DFT results

Compound, Space group, System, Theory, Result
Mo3S4, R-3, "(01-12) surface, ending in S over S and Mo", r²SCAN, displacement of surface sulfur atoms away from the middle of the slab 0.06 Å
LaCuOTe (101) surface, P4/nmm, "outermost layer La, subsurface CuO", r²SCAN, displacement of surface lanthanum atoms away from the middle of the slab -0.27 Å
Pr9Ga4 (001) surface, I4/m, "outermost layer Pr9Ga4, subsurface Pr9Ga4", r²SCAN, displacement of surface gallium atoms away from the middle of the slab -0.25 Å
Bi6O8S, R-3, "(01-12) surface, ending in BiO over O", r²SCAN, displacement of surface oxygen atoms away from the middle of the slab -0.29 Å; displacement of surface bismuth atoms away from the middle of the slab -0.34 Å
V2O5, C2/m, "(311) surface, ending in half a plane of O over V, half a plane of O and O", r2SCAN+rVV10, displacement of surface oxygen atoms away from the middle of the slab 0.12 Å
beta-Bi2Ti4O11 (40-3) surface, -, "outermost layer O, subsurface O and O", r²SCAN, displacement of surface oxygen atoms away from the middle of the slab 0.07 Å
MnGaGe, P4/nmm, "(001) surface, ending in Ga over Ge", r²SCAN, displacement of surface gallium atoms away from the middle of the slab 0.11 Å
Hf7ZrO16 (112) surface, I-4m2, "outermost layer a half layer of O, subsurface a half layer of Hf, a half layer of O and 4 O", r²SCAN, displacement of surface oxygen atoms away from the middle of the slab -0.19 Å
lautite (CuAsS), -, "(201) facet, outermost layer Cu, subsurface As", r²SCAN, displacement of surface copper atoms away from the middle of the slab -0.60 Å
LaCuMgS3 (101) surface, P21/m, "outermost layer S, subsurface Mg", r²SCAN, displacement of surface sulfur atoms away from the middle of the slab -0.04 Å
ScZr6In (101) surface, P4/mmm, "outermost layer a half layer of ZrIn, subsurface 2 Zr", r²SCAN, displacement of surface zirconium atoms away from the middle of the slab -0.34 Å; displacement of surface indium atoms away from the middle of the slab -0.24 Å
V5SiB2 T2 phase (001) surface, -, "outermost layer a half layer of Si, subsurface 2 V", r²SCAN, displacement of surface silicon atoms away from the middle of the slab -0.07 Å
ZrCr2, I41/amd, "(110) surface, ending in half a plane of Cr over Zr", r²SCAN, displacement of surface chromium atoms away from the middle of the slab -0.02 Å
BaAlF5 (110) surface, P212121, "outermost layer a half layer of F, subsurface F", r²SCAN, displacement of surface fluorine atoms away from the middle of the slab -0.19 Å
HfS2 (111) surface, Fd-3m, "outermost layer a half layer of Hf, subsurface 4 S", r²SCAN, displacement of surface hafnium atoms away from the middle of the slab -0.38 Å
Ti2Se (100) surface, Pnnm, "outermost layer Se, subsurface TiSe", r²SCAN, displacement of surface selenium atoms away from the middle of the slab -0.11 Å